Formula, Symmetry, Theory, Remark, Formation energy referenced to the P-4m2 phases of Ge3C and Si3C [meV/atom]
Si2GeC, "P-4m2, tetragonal", GGA-PBE, doubtful: it includes the strain energy of another functional's geometry, -28.42